crystal; space group; observed; method; remark; result
AlTh2; I4/mcm, tetragonal; -; r²SCAN; -; "imaginary part of the interband dielectric function at 3 eV 10; imaginary part of the interband dielectric function at 5 eV 5.5"
GaFe5Ti6; Immm, orthorhombic; -; r²SCAN; -; "spontaneous magnetization 0.15 T; spin polarisation at the Fermi level -2 %"
PrSr2SbO6; P21/c, monoclinic; PrSr2SbO6 (tetragonal): density 6.02 g/cm³; r²SCAN; -; "shear modulus μ 64.7 GPa; elastic modulus 167 GPa; negative ratio of transverse to axial strain 0.29; crystallographic density Dx 5.93 g/cm3; bulk modulus −V(∂P/∂V) 134 GPa; universal elastic anisotropy index 0.37"
Ba3Pt4Ga2; C2/m; -; r²SCAN; -; atomic volume 26 Å³/atom
AmLi6O6; R-3m, rhombohedral; -; r²SCAN; -; "mean Li Bader volume 3.0 Å^3; mean Am Bader volume 13.9 Å^3; mean O Bader volume 18.2 Å^3"
SnNi10P3; P-3m1, trigonal; -; r²SCAN; -; "imaginary part of the interband dielectric function at 3 eV 11; imaginary part of the interband dielectric function at 5 eV 7.2"
EuY3P4O16; Cm, monoclinic; -; r²SCAN; -; formation enthalpy -3.2 eV/atom
NiPS4; C2/m, monoclinic; -; r2SCAN+rVV10; metallic, and in good metals electrons carry most of the heat; "Pugh's ratio B/G 1.67; longitudinal speed of sound 4.96 km s⁻¹; sound velocity vT (shear mode) 2.86 km s⁻¹; Debye velocity 3.17 km s⁻¹; Debye characteristic temperature 365 K; minimal lattice thermal conductivity (k_min) 0.89 W/(m K)"